Calculated properties

crystal & theory & interband ε$_2$ at 0.5 eV & interband ε$_2$ at 0.75 eV & interband ε$_2$ at 1 eV & interband ε$_2$ at 1.25 eV & interband ε$_2$ at 1.5 eV & interband ε$_2$ at 2 eV \\
\hline
B2 CdEr & r²SCAN & 4.3 & 3.9 & 15 & 23 & 22 & 16 \\